First-principles data

compound; symmetry; case; theory; remark; substitution energy [eV]
MnFe; P-6m2; Mo substituting for Fe, 1 in 18; AM05; doubtful: it includes the strain energy of another functional's geometry; 0.92
zinc aluminate spinel; Fd-3m, #227; Mo atom occupying an Al lattice site (Mo_Al), 1 out of 8; hybrid DFT (HSE06); -; 4.54
Nb5Ga4; P63/mcm; In substituting for Ga (9-fold site), 1 in 16; DFT (r2SCAN); -; 1.01
Ca2BiS; R-3m, #166; O atom occupying a S lattice site (O_S), 1 out of 7; MACE-MPA-0 (machine-learned potential); -; -1.45
In4NPAs2; Pmm2, #25; Al atom occupying an In lattice site (Al_In) (next to 1 N), 1 out of 16; BEEF-vdW; doubtful: it includes the strain energy of another functional's geometry; -1.07
orthorhombic iron disilicide; -; Mn atom occupying a Fe lattice site (Mn_Fe) (site 1 of 2), 1 out of 8; DFT (r2SCAN); -; 0.25
B1 indium monoselenide; -; Ca atom occupying an In lattice site (Ca_In), 1 out of 16; DFT (PBEsol); -; -2.76
cubic magnesium peroxide; -; Ag atom occupying a Mg lattice site (Ag_Mg), 1 out of 16; DFT (r2SCAN); -; 6.77